Computed values

When the first transition state in the aqueous cleavage of the Si-C bond of SiF3-CH2SiH3 (a cluster model of SiC or SiCO) by HF (3 further explicit waters, etchant at 1 mol/L, associative path; at this point: Si-F forms and H transfer) is calculated with B3LYP-D4/C-PCM, the interatomic distance r(Si-C) for the bond to the departing group is 1.830 Å, the imaginary frequency magnitude is 213 1/cm, the forming Si–F bond distance is 2.340 Å and the angle between the forming bond and the leaving-group bond is 83 °.
When the reaction of W(O)2(OH)(OW(O)2(OH)) with H2SO4 in water to give W(O)2(OH)(OS(O)2(OH)) and W(O)2(OH)2 (undissociated molecules at 1 mol/L in pure water, no explicit solvent) is calculated with ωB97M-V/C-PCM//B3LYP-D4 (remark: checked against only a few measurements), the ΔrG(25 °C) is 28.4 kJ mol⁻¹.
We ran ωB97M-V/SMD//B3LYP-D4 on the first intermediate in the cleavage of the Si–Ge bond of the SiGe cluster model Si(GeH3)2(OH)-GeH3 by HF2⁻ in water (3 further explicit waters, etchant at 1 mol/L, associative path; at this point: adduct) and found that its Si–Ge(leaving group) Wiberg bond index is 0.94, its IAO partial charge of the central Si is 0.73 e, its leaving Ge atom charge (IAO) is 0.18 e and its Si–F Wiberg index for the newly created bond is 0.38.
We ran PBE0-D3(BJ) on r2SCAN+rVV10 geometries on the reaction Si-O + HCl → Si-Cl + H-O of one molecule with one Si-O bond in phosphosilicate glass with one P to eight Si (modelled as Si32P4O74) (at one 1.63 Å bond picked for a low product, with the attacked Si bonded to 4 O, and the leaving O to 2 Si at an angle of 137° to the bond) (remark: the same calculation in r2SCAN+rVV10 missed its lab check on reaction energies; the glass is a bond-switching model) and found that its ΔEr with respect to the isolated gas molecule and the empty glass host (exothermic if < 0) is -0.26 eV.
We ran binary-encounter-Bethe (BEB) theory on Hartree-Fock orbitals with an ωB97M-V threshold on gaseous Se(SMe)2 (name: bis(methanethiolato)selenium) (remark: not checked against measurements) and found that its total electron ionization cross section at 10 eV is 0.423 Å², its total electron ionization cross section at 12 eV is 1.63 Å², its total electron ionization cross section at 15 eV is 3.86 Å², its total electron ionization cross section at 20 eV is 7.82 Å², its total electron ionization cross section at 30 eV is 13.0 Å² and its total electron ionization cross section at 50 eV is 16.8 Å².
We ran r2SCAN ΔSCF on r2SCAN+rVV10 geometries on a surface Si atom (bonded to 3 Si, and to Hf of the adsorbate; 0.2 Å above the adsorbate-free surface's top heavy atom) beside the adsorbed product of the step Si-H* + Hf(NEtMe)4 → Si-Hf(NEtMe)3* + HNEtMe on (2×1)-reconstructed Si(100) surface with each dimer atom capped by one H (coverage 0.85 per nm²) (remark: its lab check passed, but had no case like this; the product may have lower forms) and found that its BE(Si 2p3/2) relative to E_vac of the surface prior to adsorption (single-line experimental calibration) is 103.51 eV, its Si 2p3/2 core-level shift with respect to the substrate line is -0.34 eV, its initial-state contribution to the Si 2p3/2 core-level shift relative to the substrate peak is -0.39 eV and its relaxation contribution to the Si 2p3/2 chemical shift with respect to the substrate peak is 0.05 eV.
We ran DFT-r2SCAN on an O atom (bonded to 3 In and 1 Ga; 3.37 Å from the defect) at an O vacancy holding one H (charge +1; as H on metal; the missing O was bonded to 3 In and 1 Ga; nearest metals In at 2.1 Å, In at 2.2 Å, Ga at 2.3 Å, In at 2.3 Å and Ga at 3.3 Å) in InGaZnO4 (amorphous) (remark: not checked against measurements; a learned potential made the glass; without the cell's charged background, about 0.2 eV higher per unit of positive charge; with the core hole its sign may differ) and found that its initial-state O 1s core-level binding energy shift relative to the O average in the defect-free film is 0.54 eV and its change in the atom's initial-state O 1s binding energy on introducing the defect is 0.08 eV.
When the gas-phase reaction InEt2(hmds) + H2O → InEt2(OH) + SiMe3(NHSiMe3) (hmds: bis(trimethylsilyl)amido) is calculated with transition-state theory on CCSD(T)//PBE0-D3(BJ) (remark: not checked against measurements; the saddle lies below the separated products; the reactants first form a complex; the barrier from the reactants' complex may be much higher), the lg(k′/s⁻¹) at 200 °C and 100 Pa coreactant partial pressure, pseudo-first-order is 3.6, the lg(k′/s⁻¹) at 300 °C and 100 Pa coreactant partial pressure, pseudo-first-order is 3.4 and the lg(k′/s⁻¹) at 400 °C and 100 Pa coreactant partial pressure, pseudo-first-order is 3.2.
We ran RPBE on rev-vdW-DF2 geometries on single Cs atom on S-deficient freestanding monolayer 1H-NbS2, one S atom removed from the top surface (remark: not checked against measurements) and found that its ΔE‡ for downward passage through the sheet, relative to the landing site on the upper face is 7.92 eV and its Ea for penetration of the sheet from below, from the landing site is 7.92 eV.
We ran rev-vdW-DF2 on the band of the bend of SiH bonded to Ge and two Si (2 modes per cell) at the reacting site after the step SiH2Cl2(g) → SiHCl2* + H* (at the two atoms of one dimer (bare Si and bare Si)) on clean Si0.75Ge0.25(001)-2×1 (2.4 nm² cell) (remark: the product may have lower forms) and found that its intensity-weighted mean harmonic frequency is 586 1/cm.
We ran ωB97M-V//ωB97X-D3(BJ) on the gas-phase dissociation WF5(SMe)⁻ → WF5 + SMe⁻ (remark: not checked against measurements; far from the other functionals) and found that its fragmentation energy at 0 K is 3.61 eV.
When the F(C)–F(i) center in 4H-SiC (4H polytype, charge 0, on the C site with 4 Si at 1.89 Å, atom: Si with 1 F at 1.74 Å and 3 C at 1.83 to 1.85 Å, 1.7 Å from the defect) is calculated with DFT-r2SCAN, the net Bader charge on Si in the ground state is 2.78 e and the defect-induced change in the Bader charge on silicon is 0.04 e.
When SiMe2(NMe2)2 adsorbed on bare RuAl(110) (coverage 1.00 per nm², intact) is calculated with rev-vdW-DF2 (remark: the same calculation in r2SCAN+rVV10 missed its lab check), the adsorbate binding energy Eb (more negative = stronger binding) is -1.37 eV.
When an O atom (bonded to 4 In at 2.17 to 2.23 Å) in amorphous In-Zn-O with In:Zn = 2:1 (defect-free, quenched sample 1) is calculated with DFT-r2SCAN (remark: such values missed their lab check; a learned potential made the glass), the ¹⁷O C_Q is -1.93 MHz and the EFG asymmetry parameter η is 0.69.
We ran r2SCAN+rVV10 on aluminum- and gallium-doped Pca2_1 Hf0.5Zr0.5O2 with the two dopants on 6.25% and 6.25% of the cation sites respectively and 3.12% of the O sites vacant for charge compensation (stress-free, one quasi-random Hf14Zr14Al2Ga2O62 cell, single domain, axis 1 the long one and 3 along the polarization as counted from fluorite) (remark: not checked against measurements; the polar phase is strongly distorted) and found that its stress-form piezoelectric constant (e33) is -1.39 C/m2, its stress-form piezoelectric constant (e31) is -1.37 C/m2, its stress-form piezoelectric constant (e32) is -1.43 C/m2, its stress-form piezoelectric constant (e15) is -0.17 C/m2 and its stress-form piezoelectric constant (e24) is 0.71 C/m2.
When a C atom (in C9H24HfN3; bonded to 2 H, N and C; one of 3 alike) of the adsorbed product of the step Hf(NEtMe)4 → Hf(NEtMe)3* + NEtMe* on clean wurtzite ZnO(10-10) (coverage 0.75 per nm²) is calculated with r2SCAN ΔSCF on r2SCAN+rVV10 geometries (remark: its lab check passed, but had no case like this; the product may have lower forms), the BE(C 1s) relative to E_vac of the surface prior to adsorption (single-line experimental calibration) is 290.79 eV.
We ran transition-state theory on rev-vdW-DF2//r2SCAN+rVV10 on tetrakis(dimethylamido)hafnium adsorbed on a full inhibitor layer of trimethoxy(propyl)silane (bound by Si(nPr)(OMe)3 + H* → SiC5H13O2* + CH4O; 2.8 per nm²), less one molecule per cell, on a-SiO2 slab with 4.1 surface OH per nm² (1.45 nm² cell, gas at 10 Pa) (remark: not checked against measurements; one patch of a glass that a learned potential made; the slab has a lower form; with estimated vibrations) and found that its log10 θeq of the intact molecule at 250 °C, neglecting reactions is -8.9.
We ran DFT-HSE06 on N on O's site in amorphous In-Ga oxide (In:Ga = 1:2) (at an O site originally bonded to Ga at 1.82 Å, In at 2.10 Å, In at 2.21 Å, Fermi level at the conduction band minimum, against ½N2 and ½O2) (remark: a learned potential made the glass; not checked against measurements, and a related check on crystals missed; one site in one model) and found that its formation energy in charge state +1 is 6.10 eV and its formation energy in charge state -1 is 3.68 eV.
We ran ωB97M-V//r2SCAN+rVV10 with a CCSD(T) cluster correction on the reaction B2H6(g) → BH3* + BH3(g) (dissociative adsorption) at the two atoms of one dimer (bare Ge and bare Ge) on H-terminated Si(001)-(2×1) except at the reaction site (2.36 nm² cell) (remark: not checked against measurements) and found that its E_ads before reaction (negative = bound) is -0.36 eV and its reaction energy from separated reactants to separated products is 0.33 eV.
We ran ωB97M-V//ωB97X-D3(BJ) on the gas-phase EI fragmentation pathway GaH2(NiPr2) + e⁻ → GaH(NiPr2) + H⁺ + 2e⁻ (remark: not checked against measurements) and found that its thermodynamic energy threshold E_thr at 0 K is 16.92 eV.
When Se_Ru at the (0001) I1 stacking fault in Ru [P63/mmc] is calculated with RPBE on r2SCAN geometries (remark: not checked against measurements; the reference site may not be converged), the ΔE_seg (site adjacent to the fault plane, nearest position, negative = segregation favored) is -0.446 eV.
When β-Si3N4(0001) surface with 6.0 NH2 and 6.0 NH groups per nm² (1.50 nm² cell) is calculated with HSE06//r2SCAN+rVV10, the vacuum-referenced valence-band maximum (VBM) of the slab is -4.84 eV and the E_CBM − E_vac of the slab is -0.63 eV.
We ran ωB97M-V/SMD//B3LYP-D4 on the aq. reaction producing CH3COOH + SiH2(OH)(OSiH2SiH3) from CH3C(O)OOH + SiH2(OH)(SiH2SiH3) (undissociated molecules at 1 mol/L in pure water, no explicit solvent) (remark: checked against only a few measurements) and found that its ΔrG(25 °C) is -526.7 kJ mol⁻¹ and its reaction energy (electronic, no ZPE or thermal corrections) is -535.6 kJ mol⁻¹.
When one Rh adatom on free-standing monolayer 1H-MoS2 with one Mo replaced by Re (where it lands, in a periodic sheet of 81 atoms) is calculated with HSE06+rVV10 on r2SCAN+rVV10 geometries, the E_HOMO − E_vac (atom side) is -5.90 eV and the LUMO energy relative to the vacuum level on the atom's side is -4.19 eV.